Task: estimate the HSEsol result for the (101) facet of CuAg₉ in P4/mmm (slab thickness = 8.5 Å).
Answer: theoretical electronic band gap 0.00 eV